[r²SCAN+rVV10 with HSE06 band edges] YOF(0001) (R-3m)/AgScO2(0001) (R-3m) heterojunction: valence offset (film less substrate) = -3.49 eV, conduction offset (film less substrate) = -0.355 eV
[r²SCAN+rVV10 with HSE06 band edges] Si(111) (Fd-3m)/InVO4(010) (Cmcm) heterojunction: valence offset (film less substrate) = 2.52 eV, conduction offset (film less substrate) = -1.01 eV
[r²SCAN+rVV10 with HSE06 band edges] PbF2(110) (Fm-3m)/TiO2(110) (P4_2/mnm) heterojunction: valence offset (film less substrate) = -0.834 eV, conduction offset (film less substrate) = 1.22 eV
[r²SCAN+rVV10 with HSE06 band edges] GaP(100) (F-43m)/TiP2S6(100) (Fdd2) heterojunction: valence offset (film less substrate) = 0.794 eV, conduction offset (film less substrate) = 0.681 eV
[r²SCAN+rVV10 with HSE06 band edges] Sc2S3(001) (Fddd)/Dy2O3(110) (Ia-3) heterojunction (remark: 4f levels left out): valence offset (film less substrate) = 1.57 eV, conduction offset (film less substrate) = -1.99 eV
[r²SCAN+rVV10 with HSE06 band edges] Co3O4(110) (Fd-3m)/LiCoO2(10-14) (R-3m) heterojunction, coincidence cell 2: valence offset (film less substrate) = 0.0214 eV, conduction offset (film less substrate) = -1.03 eV
[r²SCAN+rVV10 with HSE06 band edges] Cmc21 BaMgF4(010) on Pm-3m BaZrO3(100), fit 2: valence offset (film less substrate) = -3.43 eV, conduction offset (film less substrate) = 1.35 eV
[r²SCAN+rVV10 with HSE06 band edges] GaN(10-10) (P6_3mc)/GaS(0001) (P6_3/mmc) heterojunction: valence offset (film less substrate) = -0.291 eV, conduction offset (film less substrate) = 0.631 eV
[r²SCAN+rVV10 with HSE06 band edges] Pm-3m BaZrO3(100) on Fm-3m LaP(100), fit 2: valence offset (film less substrate) = -3.13 eV, conduction offset (film less substrate) = 1.47 eV
[r²SCAN+rVV10 with HSE06 band edges] AlInAs2(100) (P-4m2) [zincblende (110)]/NaAlF4(010) (Cmcm) heterojunction: valence offset (film less substrate) = 4.54 eV, conduction offset (film less substrate) = -3.36 eV
[r²SCAN+rVV10 with HSE06 band edges] Fm-3m LuN(100) on C2/m Lu2Si2O7(110): valence offset (film less substrate) = 3.79 eV, conduction offset (film less substrate) = -1.87 eV
[r²SCAN+rVV10 with HSE06 band edges] CaZn2P2(0001) (P-3m1)/La2Si2O7(001) (P2_1/c) heterojunction: valence offset (film less substrate) = 3.70 eV, conduction offset (film less substrate) = -1.75 eV